Calculated properties

1. RhO2H [P213, no. 198]: r²SCAN+D4 formation enthalpy -1.01 eV atom⁻¹
2. LiLaTi2O6 [R32]: HSE formation enthalpy -3.15 eV atom⁻¹
3. double perovskite Ca2MgWO6: r²SCAN+U formation enthalpy -3.01 eV atom⁻¹
4. MnCrO4 [Imma]: r²SCAN+U formation enthalpy -1.79 eV atom⁻¹
5. U3Ir2Si4 [P-62m, no. 189]: r²SCAN formation enthalpy -0.72 eV atom⁻¹
6. K2C2O5 [C2, no. 5]: r²SCANh formation enthalpy -1.75 eV atom⁻¹
7. Na2B4O7 [C2, no. 5]: r²SCAN formation enthalpy -2.43 eV atom⁻¹; vs measured: Na2B4O7 (phase not stated): formation enthalpy = -3291.1 kJ/mol (298 K)
8. NaMgFeF6 [Imma, no. 74]: r²SCAN+U formation enthalpy -3.09 eV atom⁻¹